{"compound": "orthorhombic CaS₂", "space_group": "Cmcm", "method": "r²SCAN", "mean electron effective mass [m_e]": 0.40}
{"compound": "CsNaLiSb", "space_group": "R3m", "method": "r²SCAN", "mean electron effective mass [m_e]": 0.19}
{"compound": "NaSnAs", "space_group": "P3m1", "method": "TASK", "mean electron effective mass [m_e]": 0.29}
{"compound": "tetragonal Sr₂InO₃H", "space_group": "I4mm", "method": "r²SCAN", "mean electron effective mass [m_e]": 0.51}
{"compound": "trigonal Be₈Se₇O", "space_group": "P3m1", "method": "GGA-PBEsol", "mean electron effective mass [m_e]": 0.36}
{"compound": "triclinic Hg₃GeS₄", "space_group": "P1", "method": "rVV10", "mean electron effective mass [m_e]": 0.41}
{"compound": "triclinic Mg₅CdS₂Se₂Te₂", "space_group": "P1", "method": "r²SCAN", "mean electron effective mass [m_e]": 0.22}
{"compound": "cubic Ba₂AlNbO₆", "space_group": "Fm3̄m", "method": "AM05", "remark": "doubtful", "mean electron effective mass [m_e]": 0.98}
{"compound": "tetragonal NaLiSc₂Se₄", "space_group": "I4̄", "method": "GGA-PBEsol", "mean electron effective mass [m_e]": 1.65}
{"compound": "monoclinic CsInBr₂", "space_group": "C2/c", "method": "r²SCAN", "mean electron effective mass [m_e]": 0.70}
{"compound": "NaGeSb", "space_group": "P3m1", "method": "HSE", "mean electron effective mass [m_e]": 0.20}
{"compound": "monoclinic Zr₂SnS₆", "space_group": "C2/m", "method": "HSE06+D3(BJ)", "mean electron effective mass [m_e]": 0.53}
{"compound": "monoclinic Cd₃Al₂GaSb₃Te₃", "space_group": "Cm", "method": "HSE", "mean electron effective mass [m_e]": 0.08}
{"compound": "LiThNTe", "space_group": "R-3m", "method": "r²SCAN", "mean electron effective mass [m_e]": 0.50}
{"compound": "monoclinic Na₄GaI₅", "space_group": "C2/m", "method": "r²SCAN", "remark": "doubtful", "mean electron effective mass [m_e]": 0.57}
{"compound": "MgZnGa4O8", "space_group": "F-43m", "method": "MN12-L", "mean electron effective mass [m_e]": 0.27}